Simulation summary

[HSE06 on r²SCAN geometries] amorphous In-Ga-Zn oxide (In:Ga:Zn = 2:1:2), Zn atom (bonded to 4 O; 3.66 Å from the defect) at an O vacancy holding one H (charge -1; as H on metal; the missing O was bonded to 3 In and 1 Zn; nearest metals In at 1.8 Å, In at 2.2 Å, Zn at 2.2 Å, In at 2.3 Å and Zn at 3.7 Å) (remark: such values missed their lab check; a learned potential made the glass; it may ionize in a larger cell; metals trap two of the electrons, and in HSE06 such forms are almost never as stable as charge +1): C_Q(⁶⁷Zn) = -19.1 MHz
[r²SCAN+rVV10] a 4-atom Al cluster on hydroxylated monoclinic HfO2(-111), with 2.3 terminal OH and 2.3 bridging OH per nm², lowest flat-lying form (remark: the flat form isn't level): closest Al···Al contact within the cluster = 2.47 Å, closest contact with a surface O atom = 1.80 Å, μ_spin(cluster), Hirshfeld = 0.0 Bohr magnetons, cluster–support adhesion energy, E_adh (gas-phase cluster fixed in the adsorbed geometry as reference, positive for binding) = 5.00 eV
[CCSD(T)//ωB97X-D3(BJ)] gas-phase dissociative ionization e⁻ + GaMe2(NEtMe) → GaMe(NEtMe) + CH3⁺ + 2 e⁻ (remark: not checked against measurements): thermodynamic threshold (T = 0 K) = 13.13 eV
[rev-vdW-DF2] AlH3(N(CH3)3) adsorbed on Al-terminated Al3Ti(110) precovered with 3.6 CH3CH(CH3)O per nm², 1.4 nm² cell (remark: this method missed its lab check on clean surfaces; the layer rearranges into a higher form than its reference, and a lower one may exist): chemisorption or physisorption energy (negative if bound) = -0.79 eV, adsorption energy penalty vs. the clean surface (positive = weaker binding) = 0.67 eV
[r²SCAN molecular dynamics] amorphous InGaZnO4 with 2 Cl substituted for each O at 0.9 per nm², from the bare surface, recoil ejection of ZnCl from the surface, kick along the outward normal to the group ZnCl as a whole with ligands that it shared with its neighbours, which has 2 Zn-O, 1 Zn-Cl and 1 Cl-Zn bonds to the surface and whose Zn lies 1.37 Å below the highest atom, 1.16 nm² cell at 0 K, one trajectory after a recoil of 12.04 eV (remark: a learned potential made the glass): surface-normal KE of ZnCl at 92.63 fs = 3.61 eV, surface-normal KE of ZnCl at 113.88 fs = 2.52 eV, surface-normal KE of ZnCl at 138.23 fs = 1.83 eV, surface-normal KE of ZnCl at 167.68 fs = 1.52 eV
[r²SCAN+rVV10] amorphous SiO2 with 4.1 × 10¹⁴ OH groups/cm², reaction O-H* + O-Ga(OH)2* → (O)2Ga(OH)* + H2O (condensation; following O-H* + GaMe3 → O-GaMe2* + CH4 and then O-GaMe2* + H2O → O-GaMe(OH)* + CH4 and then O-GaMe(OH)* + H2O → O-Ga(OH)2* + CH4; the grafted Ga is bonded to one O and one OH of the surface), 1.45 nm² cell (remark: one patch of a glass that a learned potential made): TS bond length of the new H-O bond = 1.31 Å, saddle-point distance R(O···H) of the bond broken in the reaction = 1.16 Å, saddle-point distance R(Ga···O) of the bond broken in the reaction = 1.90 Å, lower limit for the imaginary reaction-coordinate frequency of the activated complex = 906 cm^-1
[a mean-field microkinetic model on optB88-vdW//rev-vdW-DF2 (worse than guessing on published processes)] thermal ALD of Ru on Ru(0001) from RuF5, then NH3, then H2, doses: 10 Pa for 2 s then 100 Pa for 10 s then 100 Pa for 10 s, with 5 s purges (remark: this model missed its lab check; the window has gaps): ALD window lower temperature limit, 50–400 °C scan = 75 °C, ALD window upper limit (scan range 50–400 °C) = 400 °C
[rev-vdW-DF2] Al(N(CH3)2)(C2H5) on Al-terminated D0_23 ZrAl3(110): length of the C–N bond in the adsorbed state = 1.48 Å